Computed values

InGaZnO4 quenched into the amorphous state at 270 K ps⁻¹, O atom (neighbours Ga at 1.86 Å (which has 4 O), In at 2.10 Å (5 O), In at 2.15 Å (5 O)), quenched, defect-free, sample ID 1 by LAK ΔSCF on r²SCAN geometries (remark: not checked against measurements; a learned potential made the glass) => O 1s core-level binding energy shift relative to the O average in the defect-free film -0.24 eV